At the RPBE//r2SCAN+rVV10 level, the reaction EtSH → SEt* + H* (by S-H scission; EtSH = ethanethiol) on bare Mo(110) (1.12 nm² cell) (remark: not checked against measurements) shows a reaction energy (from the separated reactants to the adsorbed products) of -2.41 eV.

According to LAK on r2SCAN geometries, an O atom (bonded to 2 Ga and 1 Zn; 3.03 Å from the defect) at an O vacancy (charge 0; the missing O was bonded to 1 Ga and 2 Zn; nearest metals Zn at 1.6 Å, Ga at 1.7 Å, Zn at 1.8 Å, Zn at 2.7 Å and Zn at 3.3 Å) in amorphous InGaZnO4 (remark: such values missed their lab check; a learned potential made the glass) has a quadrupole coupling C_Q of ¹⁷O of 4.46 MHz.

At the optB88-vdW//r2SCAN+rVV10 level, the reaction O-H* + Ru(EtCp)2 → O-Ru(EtCp)* + EtCpH (Ru(EtCp)2 = bis(ethylcyclopentadienyl)ruthenium) at a full inhibitor layer of CF3COOH (bound by CF3COOH + OH* → C2O2F3* + H2O; 3.4 per nm²), less one molecule per cell, on amorphous SiO2 with 4.1 OH per nm² (1.45 nm² cell) (remark: not checked against measurements; an unconfirmed saddle; one patch of a glass that a learned potential made; the slab has a lower form) shows a transition-state energy (relative to the separated reactants) of 1.33 eV and an activation barrier (from the adsorbed state) of 2.47 eV.

At the rev-vdW-DF2 level, H abstraction from adsorbed 1,3-CHD by the Ir(211) surface to form cyclo[CH2CHCHCHCHCH]* and H* (chd: 1,3-cyclohexadiene) shows a C-H distance in the transition state (breaking bond) of 1.39 Å, a magnitude of the transition state's imaginary frequency (rigid slab) of 545 cm-1, a net Bader charge on the adsorbate in the transition state of 0.03 e and a zero-point correction to the forward barrier of -0.15 eV.

According to rev-vdW-DF2//r2SCAN+rVV10, the reaction Ru(tmm)(CO)3 → C7H5O3Ru* + H* (by C-H scission; Ru(tmm)(CO)3 = tricarbonyl(trimethylenemethane)ruthenium) at a full inhibitor layer of acetic acid (bound by AcOH → C2H3O2* + ½ H2; 7.6 per nm²), less one molecule per cell, on bare Ru(0001) (1.57 nm² cell) (remark: not checked against measurements) has a transition-state energy (relative to the separated reactants) of 1.83 eV, an activation barrier (from the adsorbed state) of 2.15 eV, a shift of the transition-state energy by the inhibitor (inhibited less uninhibited surface, each at its best site) of 4.87 eV and a reaction energy (from the separated reactants to the adsorbed products) of 1.43 eV.

According to LDA on r2SCAN+rVV10 geometries, a free-standing (010) film of 5 cation layers cut from non-polar orthorhombic (Pbcn) ZrO2 (indexed on a 5.0 × 5.6 × 5.2 Å cell, bare) (remark: not checked against measurements) has an energy of the crystal that it was cut from relative to the bulk monoclinic (P21/c) phase of 198.1 meV per cation.

At the PBEsol ΔSCF on r2SCAN+rVV10 geometries level, an S atom (bonded to H and C, and to Hf of the surface; donating an H bond to O) of intact adsorbed PhSH on hydroxylated monoclinic HfO2(-111), with 2.3 terminal OH and 2.3 bridging OH per nm² (coverage 0.76 per nm²) (remark: not checked against measurements) shows a core-level S 2p3/2 binding-energy shift (relative to S bonded to H and C in gaseous PhSH) of -1.13 eV.

At the HSE06//r2SCAN+rVV10 level, Ir/Ge(100)-p(2×2) (single adatom, clean surface with buckled dimers) (remark: the same calculation in r2SCAN+rVV10 missed its lab check on barriers; the adatom is metastable, as it's lower once it enters or rearranges the surface; it may sink or react before it hops) shows a hopping diffusion barrier in the easiest direction of 0.861 eV and a hopping diffusion barrier in the second easiest direction of 1.362 eV.

According to DD-PBE0 on HSE06 geometries, the Ge–vacancy pair in diamond cubic Si (space group #227) (charge +1, spin 1/2, about Cs symmetry, nucleus: Si with 4 Si at 2.36 Å, 5.92 Å from the atom with the most spin) (remark: sensitive to the k-mesh) has a net spin on the atom (in its Voronoi cell) of 0.017 electrons.

At the binary-encounter-Bethe (BEB) theory on Hartree-Fock orbitals with an ωB97M-V threshold level, gaseous HfClBr2 (name: dibromochlorohafnium) (remark: not checked against measurements; Hartree-Fock's electronic state may differ from DFT's) shows a peak total electron-impact ionization cross section of 14.7 Å² and an electron energy at the peak of the ionization cross section of 64 eV.

At the ωB97X-D3(BJ) level, the transition state of the gas-phase ligand exchange SiBr4 + AlH(CH3)2 → SiHBr3 + Al(CH3)2Br (singlet path, step 2 of 2) shows a Al-Br distance (bond that the reaction forms) of 2.39 Å and a Al-Br Mayer bond order (bond that the reaction forms) of 0.69.

At the transition-state theory on r2SCAN+rVV10 level, the reaction MoOF4 → MoOF3* + F* at a full inhibitor layer of acetylacetone (enol) (bound by Hacac → C5H7O2* + ½ H2; 2.7 per nm²) on W(110) (clean surface) (A = 1.48 nm², P = 10 Pa) (remark: not checked against measurements; other bonds change too; with estimated vibrations) shows a log10 of the reverse rate constant in s⁻¹ (400 °C) of 4.5.

At the HSE06-D3//r2SCAN+rVV10 level, Bi(OtBu)3 adsorbed on hydroxylated α-Al2O3(0001), with 15.3 bridging OH per nm² (molecularly adsorbed at 0.73 per nm²) (remark: not checked against measurements) shows an adsorption energy (negative if bound) of -2.01 eV.

According to LAK on r2SCAN geometries, an In atom (bonded to 5 O at 2.06 to 2.31 Å) in a-InGaO (In:Ga = 1:2) (sample 2, generated by quenching, no defect introduced) (remark: such values missed their lab check, which had only other elements; a learned potential made the glass) has a quadrupole coupling C_Q of ¹¹⁵In of 305 MHz.

At the LDA on r2SCAN+rVV10 geometries level, w-Al0.833Mg0.083Ti0.083N with a 180° domain wall on (10-10) (inversion boundary IDB* with zigzag structure, one sample of random alloy disorder on 216 sites) (remark: not checked against measurements) shows a wall energy of 231 mJ/m².

According to DFT (r2SCAN), Sn substituting for Al at the Σ5 (310)[001] symmetric tilt grain boundary in CsCl-type NiAl (one solute atom per 0.78 nm²) (remark: not checked against measurements; the host has moments that may be an artifact) has a Rice-Wang change in the work of separation per solute atom (negative if embrittling) (solute left where the cleavage finds it) of -0.42 eV, a change in the work of separation per area (solute left where the cleavage finds it) of -0.09 J/m² and a free-surface segregation energy from a substitutional site in bulk NiAl (negative if bound) (solute left where the cleavage finds it) of -1.30 eV.

At the r2SCAN+rVV10 level, the band of the antisymmetric N-C stretch of CH3 bonded to N (mixed with the skeletal bend at Hf bonded to five N; rock of CH3 bonded to N; 2 modes per cell) at the reacting site after the step N-H* + Hf(NMe2)4 → N-Hf(NMe2)3* + HNMe2 on NH2/NH-terminated β-Si3N4(0001) (6.0 NH2 nm⁻², 6.0 NH nm⁻²) (simulation cell of 1.5 nm²) (remark: such values missed their lab check in r2SCAN+rVV10; the product may have lower forms) shows a harmonic wavenumber of the band's lowest mode of 1166 cm-1 and a harmonic wavenumber of the band's highest mode of 1173 cm-1.

At the transition-state theory on r2SCAN+rVV10 level, the reaction Hf(NMe2)4 → C8H23HfN4* + H* (by C-H scission; Hf(NMe2)4 = tetrakis(dimethylamido)hafnium) at a full inhibitor layer of butanal (bound by butanal → C4H7O* + H*; 3.8 per nm²), less one molecule per cell, on clean TiSi2(001) with the C54 structure (A = 1.57 nm², P = 10 Pa) (remark: not checked against measurements; a product has no bond to the surface, and might desorb; the inhibitors move aside, over an unknown barrier; the slab has a lower form; with estimated vibrations) shows a log10 of the reverse rate constant in s⁻¹ (250 °C) of 10.5.

At the LC-ωPBE-D3(BJ)/SMD//B3LYP-D4 level, the aqueous cleavage of the Si-N bond of SiF-NH at a corner of the cage Si4(NH)6, whose other corners bear H (a cluster model of silicon nitride) by acid hydrolysis with H3O⁺ (3 further explicit waters, etchant at 1 mol/L, associative path) (remark: this method missed its lab check; ωB97M-V's Si-N barriers are far below those from measured etch rates) shows a Gibbs energy barrier at 25 °C (largest rise from the reactants or any minimum reached first) of 18.1 kJ/mol and a log10 of the Eyring rate per bond in s⁻¹ (25 °C, 1 mol/L of etchant) of 9.6.

At the DFT-PBEsol level, Y:Hf0.5Zr0.5O2, monoclinic P21/c, with Y on 6.25% of cation sites, compensating V_O on 1.56% and uncompensated V_O on 3.12% of O sites (relaxed lattice parameters and positions (zero stress), one Hf15Zr15Y2O61 SQS, no configurational averaging) (remark: not checked against measurements; an electronic state is unsure) shows an energy relative to the polar Pca21 phase of -34.0 meV per formula unit.

At the DFT-PBEsol level, the C11b MoSi2(110) / about 10 Å of melt-quenched TiN / C11b MoSi2(110) junction (minimum-energy sample out of 3 small ones, bottom layer first, close-packed directions ∥) (remark: the same calculation in r2SCAN missed its lab check; a learned potential made the glass) shows a rigid work of separation (at the weakest rigid cut) of 2.95 J/m², a relaxed work of separation (at the weakest rigid cut) of 1.75 J/m², a rigid work of separation (between the lower MoSi2 and the TiN) of 3.76 J/m² and a rigid work of separation (between the TiN and the upper MoSi2) of 2.95 J/m².

According to a collision-limit estimate on ωB97M-V//PBE0-D3(BJ), the gas-phase reaction Zr(SiCl3)Cl3 → ZrCl3 + SiCl3 (remark: not checked against measurements) has a log10 of an upper bound on the high-pressure rate constant in s⁻¹ (200 °C) of -6.8, a log10 of an upper bound on the high-pressure rate constant in s⁻¹ (300 °C) of -2.2 and a log10 of an upper bound on the high-pressure rate constant in s⁻¹ (400 °C) of 1.0.

At the RPBE//rev-vdW-DF2 level, *Mo(HBr)(NH2)Br3 → *Mo(NH2)Br3 + *HBr on β-Mo2N(001) (Mo/N-terminated) (remark: this method puts whole depositions too far uphill) shows a reaction energy (each species adsorbed separately) of -0.12 eV.

According to DFT (r2SCAN), a Ga atom (bonded to 4 O; 3.94 Å from the defect) at an O vacancy holding two H (charge 0; as two H on metals; the missing O was bonded to 3 In and 1 Ga; nearest metals Ga at 1.9 Å, In at 2.2 Å, In at 2.3 Å, In at 2.5 Å and In at 3.4 Å) in a-InGaO (In:Ga = 2:1) (remark: such values missed their lab check; a learned potential made the glass) has a quadrupole coupling C_Q of ⁷¹Ga of 15.2 MHz and a field-gradient asymmetry η of 0.64.